DFT results

| Formula | Symmetry | Method | Mean first-shell distance ⟨R⟩ for the Y site [Å] |
|---|---|---|---|
| Y₃Se₂S₂ | C2/m | r²SCAN | 2.994 |